Simulation summary

We ran r2SCAN+rVV10 on the HgAlI4(11-1) surface (P-1, #2) and found that its surface energy per unit area is 0.13 J m-2.